Computed values

Q: What does optB88-vdW on rev-vdW-DF2 geometries give for an ordered monolayer of the thiol C12H26S (R-SH → RS* + ½ H2, R = dodecyl) on bare ZrN(100) (remark: not checked against measurements; a small difference, which magnifies errors)?
A: The ΔE per added molecule (3.18 → 3.82 molecules/nm², ΔE < 0 favorable) is -3.7 eV and the ΔE per added molecule (3.82 → 4.77 molecules/nm², ΔE < 0 favorable) is -2.9 eV.

Task: estimate the r2SCAN+rVV10 on rev-vdW-DF2 geometries result for an ordered monolayer of the carboxylic acid C7H6O2 (R-COOH → RCOO* + ½ H2, R = phenyl) on bare (100) surface of TiC (remark: not checked against measurements; a small difference, which magnifies errors).
Answer: ΔE per added molecule (3.06 → 3.57 molecules/nm², ΔE < 0 favorable) -1.6 eV and ΔE per added molecule (3.57 → 4.29 molecules/nm², ΔE < 0 favorable) -1.7 eV

Task: estimate the optB88-vdW on rev-vdW-DF2 geometries result for an ordered monolayer of the amine C8H19N (R-NH2 → RNH2*, R = octyl) on clean rutile GeO2 (110) surface (remark: not checked against measurements; sensitive to the slab's thickness; a small difference, which magnifies errors).
Answer: ΔE per added molecule (2.80 → 3.74 molecules/nm², ΔE < 0 favorable) -1.6 eV

Task: estimate the BEEF-vdW on rev-vdW-DF2 geometries result for an ordered monolayer of the alkene C8H8 (Ge-H* + R-CH=CH2 → Ge-CH2CH2R*, R = phenyl) on H-passivated Ge(111) surface with one H per top-layer Ge (remark: not checked against measurements; a small difference, which magnifies errors).
Answer: ΔE per added molecule (3.61 → 4.81 molecules/nm², ΔE < 0 favorable) 0.1 eV

Task: estimate the optB88-vdW on rev-vdW-DF2 geometries result for an ordered monolayer of the thiol C6H5F9S (R-SH → RS* + H*, R = 1H,1H,2H,2H-perfluorohexyl, H* on a surface anion) on bare m-HfO2(001) surface (remark: not checked against measurements; the surface may rebuild to a lower form; a small difference, which magnifies errors; at one density or more, includes a rearrangement of the surface).
Answer: ΔE per added molecule (1.90 → 2.53 molecules/nm², ΔE < 0 favorable) -1.9 eV

Q: What does r2SCAN+rVV10 on rev-vdW-DF2 geometries give for an ordered monolayer of the phosphonic acid C11H25O4P (R-PO(OH)2 → RPO3H* + H*, R = 11-hydroxyundecyl, H* on a surface anion) on bare m-ZrO2(-111) surface (remark: not checked against measurements; a small difference, which magnifies errors; at one density or more, a proton has passed between the heads, so the equation gives their average form; at one density or more, protons moved, so the layer isn't quite the equation's product)?
A: The ΔE per added molecule (2.25 → 4.51 molecules/nm², ΔE < 0 favorable) is -2.9 eV.

Task: estimate the BEEF-vdW on rev-vdW-DF2 geometries result for an ordered monolayer of the thiol C6HF5S (R-SH → RS* + ½ H2, R = pentafluorophenyl) on bare NiAl(110) (remark: not checked against measurements; a small difference, which magnifies errors).
Answer: ΔE per added molecule (2.89 → 3.46 molecules/nm², ΔE < 0 favorable) -1.1 eV and ΔE per added molecule (3.46 → 4.33 molecules/nm², ΔE < 0 favorable) -0.4 eV

Task: estimate the r2SCAN+rVV10 on rev-vdW-DF2 geometries result for an ordered monolayer of the phosphonic acid C6H7O3P (R-PO(OH)2 → RPO3H* + ½ H2, R = phenyl) on bare WC(0001), ending in W (remark: not checked against measurements; a small difference, which magnifies errors).
Answer: ΔE per added molecule (3.42 → 3.90 molecules/nm², ΔE < 0 favorable) -4.8 eV and ΔE per added molecule (3.90 → 4.55 molecules/nm², ΔE < 0 favorable) -5.0 eV

Task: estimate the optB88-vdW on rev-vdW-DF2 geometries result for an ordered monolayer of the phosphonic acid C11H25O4P (R-PO(OH)2 → RPO3H* + H*, R = 11-hydroxyundecyl, H* on a surface anion) on bare wurtzite ZnO(10-10) (remark: not checked against measurements; a small difference, which magnifies errors; at one density or more, protons moved, so the layer isn't quite the equation's product).
Answer: ΔE per added molecule (2.39 → 2.98 molecules/nm², ΔE < 0 favorable) -4.6 eV

Task: estimate the r2SCAN+rVV10 on rev-vdW-DF2 geometries result for an ordered monolayer of the thiol C6H6S (R-SH → RS* + ½ H2, R = phenyl) on clean θ-TaN(0001) slab terminated in Ta (remark: not checked against measurements; the uncoated surface has a lower, rebuilt form; a small difference, which magnifies errors; at one density or more, a ring has leant over, and binds through its carbons).
Answer: ΔE per added molecule (3.36 → 3.84 molecules/nm², ΔE < 0 favorable) -3.1 eV and ΔE per added molecule (3.84 → 4.48 molecules/nm², ΔE < 0 favorable) -0.8 eV

Q: What does BEEF-vdW on rev-vdW-DF2 geometries give for an ordered monolayer of the phosphonic acid C18H39O3P (R-PO(OH)2 → RPO3* + H2, R = octadecyl) on pristine (111) facet of Al (remark: not checked against measurements; a thicker slab binds a little more weakly; a small difference, which magnifies errors)?
A: The ΔE per added molecule (3.63 → 4.15 molecules/nm², ΔE < 0 favorable) is -3.3 eV.

Q: What does BEEF-vdW on rev-vdW-DF2 geometries give for an ordered monolayer of the carboxylic acid C9H18O2 (R-COOH → RCOO* + H*, R = octyl, H* on a surface anion) on bare α-Al2O3(1-102) slab (remark: not checked against measurements; a small difference, which magnifies errors)?
A: The ΔE per added molecule (2.74 → 4.11 molecules/nm², ΔE < 0 favorable) is -3.2 eV.

Task: estimate the BEEF-vdW on rev-vdW-DF2 geometries result for an ordered monolayer of the phosphonic acid C18H39O3P (R-PO(OH)2 → RPO3H* + ½ H2, R = octadecyl) on pristine (110) facet of Ta (remark: not checked against measurements; a small difference, which magnifies errors).
Answer: ΔE per added molecule (4.35 → 5.21 molecules/nm², ΔE < 0 favorable) -1.9 eV

Q: What does r2SCAN+rVV10 on rev-vdW-DF2 geometries give for an ordered monolayer of the thiol C10H5F17S (R-SH → RS* + H*, R = 1H,1H,2H,2H-perfluorodecyl, H* on a surface anion) on bare Ga2O3(010) in its β phase (remark: not checked against measurements; the uncoated surface has a lower, rebuilt form; a small difference, which magnifies errors)?
A: The ΔE per added molecule (1.46 → 2.91 molecules/nm², ΔE < 0 favorable) is -2.8 eV.

Q: What does rev-vdW-DF2 give for an ordered monolayer of the sulfonic acid C4H10O3S (R-SO3H → RSO3* + H*, R = butyl, H* on a surface anion) on bare MgO(100) (remark: not checked against measurements; a small difference, which magnifies errors)?
A: The ΔE per added molecule (3.25 → 3.79 molecules/nm², ΔE < 0 favorable) is 0.1 eV and the ΔE per added molecule (3.79 → 4.55 molecules/nm², ΔE < 0 favorable) is -3.3 eV.

Q: What does BEEF-vdW on rev-vdW-DF2 geometries give for an ordered monolayer of the carboxylic acid C12H24O3 (R-COOH → RCOO* + ½ H2, R = 11-hydroxyundecyl) on bare Ag(111) (remark: not checked against measurements; a small difference, which magnifies errors)?
A: The ΔE per added molecule (3.97 → 4.63 molecules/nm², ΔE < 0 favorable) is -1.2 eV and the ΔE per added molecule (4.63 → 5.56 molecules/nm², ΔE < 0 favorable) is -0.2 eV.

Q: What does optB88-vdW on rev-vdW-DF2 geometries give for an ordered monolayer of the carboxylic acid C12H24O3 (R-COOH → RCOO* + ½ H2, R = 11-hydroxyundecyl) on pristine (111) facet of Rh (remark: not checked against measurements; a small difference, which magnifies errors)?
A: The ΔE per added molecule (4.02 → 4.60 molecules/nm², ΔE < 0 favorable) is -2.1 eV and the ΔE per added molecule (4.60 → 5.36 molecules/nm², ΔE < 0 favorable) is -1.9 eV.

Q: What does rev-vdW-DF2 give for an ordered monolayer of the aminosilane C15H36N2Si (O-H* + R-SiMe2(NMe2) → O-SiMe2R* + HNMe2, R = 11-aminoundecyl) on hydroxylated α-quartz SiO2(0001) (9.7 geminal silanols/nm²) (remark: not checked against measurements; a small difference, which magnifies errors)?
A: The ΔE per added molecule (1.95 → 2.44 molecules/nm², ΔE < 0 favorable) is -0.9 eV and the ΔE per added molecule (2.44 → 3.25 molecules/nm², ΔE < 0 favorable) is -0.2 eV.

Q: What does BEEF-vdW on rev-vdW-DF2 geometries give for an ordered monolayer of the phosphonic acid C11H25O4P (R-PO(OH)2 → RPO3H* + ½ H2, R = 11-hydroxyundecyl) on pristine (111) facet of Au (remark: not checked against measurements; without the herringbone reconstruction; a small difference, which magnifies errors)?
A: The ΔE per added molecule (3.43 → 3.92 molecules/nm², ΔE < 0 favorable) is -0.3 eV and the ΔE per added molecule (3.92 → 4.58 molecules/nm², ΔE < 0 favorable) is -0.8 eV.

Task: estimate the rev-vdW-DF2 result for an ordered monolayer of the alcohol C10H5F17O (R-OH → RO* + ½ H2, R = 1H,1H,2H,2H-perfluorodecyl) on bare (110) surface of RuAl (remark: not checked against measurements; r2SCAN+rVV10's magnetism here may be an artefact; a small difference, which magnifies errors).
Answer: ΔE per added molecule (2.28 → 2.66 molecules/nm², ΔE < 0 favorable) -1.7 eV and ΔE per added molecule (2.66 → 3.19 molecules/nm², ΔE < 0 favorable) -1.9 eV

Task: estimate the r2SCAN+rVV10 on rev-vdW-DF2 geometries result for an ordered monolayer of the phosphonic acid C18H39O3P (R-PO(OH)2 → RPO3H* + ½ H2, R = octadecyl) on bare Ir(111) (remark: not checked against measurements; a thicker slab probably binds a little more strongly; a small difference, which magnifies errors; at one density or more, a proton has passed between the heads, so the equation gives their average form).
Answer: ΔE per added molecule (3.93 → 4.49 molecules/nm², ΔE < 0 favorable) -1.7 eV and ΔE per added molecule (4.49 → 5.24 molecules/nm², ΔE < 0 favorable) -2.8 eV